With DFT (r2SCAN), we obtain for an In atom (bonded to 5 O at 2.08 to 2.28 Å) in amorphous multicomponent oxide with In, Ga and Zn cations in a mole ratio of 3:2:1 (quenched structure 3, no defects) (remark: such values missed their lab check, which had only other elements; a learned potential made the glass; the sign means little, as η is near 1) a quadrupole coupling C_Q of ¹¹⁵In of -100 MHz and a field-gradient asymmetry η of 0.98.

With LAK on r2SCAN geometries, we obtain for an In atom (bonded to 5 O; to 6 O without the defect; 2.58 Å from the defect) at an O vacancy holding two H (charge 0; as two H on metals; the missing O was bonded to 4 In; nearest metals In at 2.2 Å, In at 2.3 Å, In at 2.4 Å, In at 2.8 Å and Zn at 3.0 Å) in amorphous multicomponent oxide with In, Ga and Zn cations in a mole ratio of 2:1:3 (remark: such values missed their lab check, which had only other elements; a learned potential made the glass; the sign means little, as η is near 1) a quadrupole coupling C_Q of ¹¹⁵In of -196 MHz.

Calculations on an In atom (bonded to 5 O at 2.04 to 2.30 Å) in amorphous In-Ga-Zn oxide (In:Ga:Zn = 2:1:2) (defect-free, quenched sample 5) with HSE06 on r2SCAN geometries (remark: such values missed their lab check, which had only other elements; a learned potential made the glass; the sign means little, as η is near 1) yield a quadrupole coupling C_Q of ¹¹⁵In of -259 MHz.

With LAK on r2SCAN geometries, we obtain for an In atom (with a share of the trapped electrons; neighbours O at 2.18, 2.18, 2.18 and 2.21 Å; nearest metal In at 2.82 Å; 1.88 Å from the defect) at an O vacancy with one H 2.6 Å away (charge -1; as H on metal; the missing O was bonded to 2 In and 1 Ga; the metals nearest to the vacant site are In at 1.4 Å, In at 1.9 Å, Ga at 2.2 Å, In at 3.4 Å and In at 3.4 Å) in amorphous In-Ga-O with In:Ga = 2:1 (remark: such values missed their lab check, which had only other elements; a learned potential made the glass; metals trap two of the electrons, and in HSE06 such forms are almost never as stable as charge +1) a quadrupole coupling C_Q of ¹¹⁵In of 285 MHz and a field-gradient asymmetry η of 0.76.

Calculations on an In atom (with a share of the trapped electrons; neighbours O at 2.09, 2.13, 2.15 and 2.62 Å; nearest metal In at 2.88 Å; 3.48 Å from the defect) at interstitial H (charge -1; as a hydroxyl; nearest metals Ga at 2.5 Å, In at 2.6 Å, In at 2.7 Å, In at 3.0 Å and In at 3.2 Å) in amorphous multicomponent oxide with In, Ga and Zn cations in a mole ratio of 2:3:1 with DFT (r2SCAN) (remark: such values missed their lab check, which had only other elements; a learned potential made the glass; it may ionize in a larger cell; metals trap two of the electrons, and in HSE06 such forms are almost never as stable as charge +1; the sign means little, as η is near 1) yield a quadrupole coupling C_Q of ¹¹⁵In of 275 MHz and a field-gradient asymmetry η of 0.99.

Calculations on an In atom (bonded to 5 O; 3.84 Å from the defect) at an O vacancy holding two H (charge +2; as one H on metal and a hydroxyl; the missing O was bonded to 2 In and 1 Ga; nearest metals Ga at 1.8 Å, In at 2.0 Å, In at 2.3 Å, In at 3.2 Å and In at 3.5 Å) in amorphous In-Ga-Zn oxide (In:Ga:Zn = 10:1:1) with DFT (r2SCAN) (remark: such values missed their lab check, which had only other elements; a learned potential made the glass) yield a quadrupole coupling C_Q of ¹¹⁵In of 225 MHz and a field-gradient asymmetry η of 0.54.

With HSE06 on r2SCAN geometries, we obtain for an In atom (bonded to 6 O at 2.07 to 2.42 Å) in amorphous In-Zn oxide (In:Zn = 2:1) (defect-free, quenched sample 8) (remark: such values missed their lab check, which had only other elements; a learned potential made the glass) a quadrupole coupling C_Q of ¹¹⁵In of 176 MHz.

Calculations on an In atom (neighbours O at 2.05, 2.10, 2.11, 2.12 and 2.32 Å; nearest metal In at 3.08 Å; 2.45 Å from the defect) at an O vacancy (charge +2; the missing O was bonded to 2 In and 1 Ga; nearest metals Ga at 2.3 Å, In at 2.5 Å, In at 2.5 Å, Ga at 2.6 Å and In at 2.9 Å) in amorphous In-Ga-O with In:Ga = 3:1 with HSE06 on r2SCAN geometries (remark: such values missed their lab check, which had only other elements; a learned potential made the glass) yield a quadrupole coupling C_Q of ¹¹⁵In of 370 MHz and a field-gradient asymmetry η of 0.67.

Calculations on an In atom (bonded to 5 O; 3.35 Å from the defect) at an O vacancy with one H 2.4 Å away (charge -1; as H on metal; the missing O was bonded to 1 In and 2 Zn; the metals nearest to the vacant site are Zn at 1.5 Å, Zn at 1.6 Å, In at 2.4 Å, Zn at 2.8 Å and Zn at 2.9 Å) in amorphous In-Ga-Zn oxide (In:Ga:Zn = 5:1:6) with HSE06 on r2SCAN geometries (remark: such values missed their lab check, which had only other elements; a learned potential made the glass; it may ionize in a larger cell; metals trap two of the electrons, and in HSE06 such forms are almost never as stable as charge +1) yield a quadrupole coupling C_Q of ¹¹⁵In of -98 MHz.

Calculations on an In atom (bonded to 6 O; 3.23 Å from the defect) at an O vacancy holding one H (charge +1; as H on metal; the missing O was bonded to 3 In and 1 Zn; nearest metals In at 2.2 Å, In at 2.3 Å, Zn at 2.5 Å, In at 2.6 Å and Ga at 3.3 Å) in amorphous In-Ga-Zn oxide (In:Ga:Zn = 4:1:1) with DFT (r2SCAN) (remark: such values missed their lab check, which had only other elements; a learned potential made the glass) yield a quadrupole coupling C_Q of ¹¹⁵In of 246 MHz and a field-gradient asymmetry η of 0.84.

Calculations on an In atom (bonded to 6 O; to 5 O without the defect; 2.92 Å from the defect) at interstitial H (charge -1; as a hydroxyl; nearest metals In at 2.6 Å, In at 2.6 Å, In at 2.7 Å, Zn at 2.9 Å and In at 2.9 Å) in amorphous In-Zn oxide (In:Zn = 5:1) with HSE06 on r2SCAN geometries (remark: such values missed their lab check, which had only other elements; a learned potential made the glass; it may ionize in a larger cell; metals trap two of the electrons, and in HSE06 such forms are almost never as stable as charge +1; includes a lasting rearrangement of the glass) yield a quadrupole coupling C_Q of ¹¹⁵In of -314 MHz.

With LAK on r2SCAN geometries, we obtain for an In atom (bonded to 5 O; 3.69 Å from the defect) at an O vacancy holding one H (charge -1; as H on metal; the missing O was bonded to 2 In and 2 Zn; nearest metals Zn at 1.8 Å, In at 2.3 Å, In at 2.4 Å, Zn at 2.7 Å and Zn at 3.6 Å) in amorphous In-Zn oxide (In:Zn = 1:5) (remark: such values missed their lab check, which had only other elements; a learned potential made the glass; it may ionize in a larger cell; metals trap two of the electrons, and in HSE06 such forms are almost never as stable as charge +1) a quadrupole coupling C_Q of ¹¹⁵In of 337 MHz.

With DFT (r2SCAN), we obtain for an In atom (bonded to 5 O; to 6 O without the defect; 2.54 Å from the defect) at an O vacancy (charge 0; the missing O was bonded to 4 In; nearest metals In at 2.0 Å, In at 2.2 Å, In at 2.5 Å, In at 2.5 Å and In at 3.4 Å) in non-crystalline In2O3 (remark: such values missed their lab check, which had only other elements; a learned potential made the glass; it may ionize in a larger cell) a quadrupole coupling C_Q of ¹¹⁵In of -305 MHz and a field-gradient asymmetry η of 0.41.

With HSE06 on r2SCAN geometries, we obtain for an In atom (bonded to 6 O and 1 H; to 6 O without the defect; 2.11 Å from the defect) at an O vacancy with one H 2.3 Å away (charge -1; as H on metal; the missing O was bonded to 1 In and 3 Ga; the metals nearest to the vacant site are Ga at 1.6 Å, Ga at 1.7 Å, Ga at 2.3 Å, In at 2.7 Å and Ga at 3.3 Å) in amorphous In-Ga-O with In:Ga = 1:2 (remark: such values missed their lab check, which had only other elements; a learned potential made the glass; metals trap two of the electrons, and in HSE06 such forms are almost never as stable as charge +1) a quadrupole coupling C_Q of ¹¹⁵In of 140 MHz.